Simulation summary

Li/P co-doped zinc-blende AlN (4.17% Li and 4.17% P, as fractions of cation sites), stress-free, Al44Li2P2N48 SQS supercell, one configuration by DFT-LDA (remark: not checked against measurements) -> lattice parameter a 4.335 Å
reaction SiH3Cl* → SiH3* + Cl* on Si-terminated NiSi2(111) precovered with 9.5 Cl per nm², surface cell area 1.15 nm² by optB88-vdW//rev-vdW-DF2 (remark: the same calculation in rev-vdW-DF2 missed its lab check on clean surfaces' barriers; the surface itself rearranges; the layer rearranges into a higher form than its reference, and a lower one may exist; it binds differently on the clean surface) -> TS energy shift, covered minus clean surface, gas-referenced 2.39 eV
Al(hfac)Cl adsorbed on Al/Cu-terminated θ-CuAl2(101), hfac: hexafluoroacetylacetonate by rev-vdW-DF2 -> r_max(O–C), adsorbate-internal bonds 1.45 Å, max. C-C bond length (adsorbate) 1.53 Å, r_max(C–F), adsorbate-internal bonds 1.36 Å
SrO-terminated, hydroxylated and reconstructed tetragonal SrTiO3(001) surface with two-Sr-bridging OH and lattice OH, after exchanging 1.7 OH per nm² for F, reaction OH(surface) + HF(g) → F(surface) + H2O(g), 1.21 nm² surface cell by HSE06//r²SCAN+rVV10 (remark: not checked against measurements) -> ΔEr averaged over coverage from 0 to this value -0.81 eV, interval-averaged reaction energy (coverage from 0.8/nm² to the current coverage) -0.80 eV
bare monoclinic ZrO2(-111), surface O atom (bonded to 2 Zr, and to B of the adsorbate; level with the adsorbate-free surface's top heavy atom) beside intact adsorbed BCl3, coverage 0.75 per nm² by r²SCAN on r²SCAN+rVV10 geometries -> ground-state Bader charge of O -1.50 e, atoms-in-molecules (AIM) charge on O with the core vacancy present and its charge counted -0.90 e
interstitial O at the coincidence interface of RuAl(110) with O-terminated α-quartz SiO2(0001), one solute atom per 1.26 nm², matched at 10:6 surface cells, rotated by 0°, SiO2 strained by 1.1% and -1% by RPBE (remark: not checked against measurements; an idealized interface, with no sites tried inside the SiO2; the partner has distorted; the host has moments that may be an artifact; the interface was relaxed in a higher electronic state) -> lowest segregation energy relative to an interstitial site in bulk RuAl (negative = favored) -3.16 eV
amorphous In-Ga-Zn oxide (In:Ga:Zn = 1:1:2), Zn atom (bonded to 4 O; 3.47 Å from the defect) at an O vacancy holding one H (charge -1; as H on metal; the missing O was bonded to 2 In and 2 Zn; nearest metals Zn at 1.9 Å, In at 2.1 Å, Zn at 2.7 Å, In at 3.0 Å and Ga at 3.2 Å) by HSE06 on r²SCAN geometries (remark: such values missed their lab check; a learned potential made the glass; metals trap two of the electrons, and in HSE06 such forms are almost never as stable as charge +1) -> ⁶⁷Zn C_Q -31.6 MHz
4H-SiC, point defect K_C, 4H phase, 1×10²⁰ defects/cm³ on C h sites, +1 charge state, spin moment 2 μB each, excluding scattering by free carriers by HSE06 (partly with r²SCAN force constants) + T-matrix and Boltzmann transport (remark: the same calculation in r2SCAN missed its lab check on dopants that give free carriers; the defect's scattering is probably a little low; leaves out scattering by the defect's spin or reorientation; from a small supercell, whose images affect the defect strongly) -> κL (⊥ c, 300 K) 189 W/m-K, κL ∥ c at 300 K 164 W/m-K